Crystal; System; Method; Remark; Si 2p3/2 XPS binding energy referred to the vacuum level of the surface before adsorption and calibrated to a single measured peak [eV]; Si 2p3/2 core-level shift with respect to the substrate line [eV]; Initial-state contribution to the Si 2p3/2 core-level shift relative to the substrate peak [eV]; ΔBE_final(Si 2p3/2) vs. substrate peak [eV]
(101)-oriented α-cristobalite SiO₂ with a single-silanol surface concentration of 4.9 × 10¹⁴ cm⁻²; "Si atom (in C4H11OSi; bonded to O and 2 C, and to O of the surface) of the adsorbed product of the step O-H* + SiMe3(OEt) → O-SiMe2(OEt)* + CH4, 0.61 nm⁻² coverage"; r2SCAN ΔSCF on r2SCAN+rVV10 geometries; "its lab check passed, but had no case like this; the product may have lower forms"; 107.60; -1.04; -0.90; -0.14